DFT results

* TiNa4P2O9 in Cmme: HSEsol computed smallest direct gap 4.552 eV
* normal spinel In2MgO4, at a pressure of 15 GPa: HSE06@PBE computed smallest direct gap 3.963 eV